Q: What does EAM (force field) give for WCo5 in #189?
A: The lowest zone-centre optic mode frequency (negative when imaginary) is 114.4 cm^-1.

Q: What does r2SCAN+SOC give for TiAlSi in #63?
A: The atomic volume is 15 Å³/atom.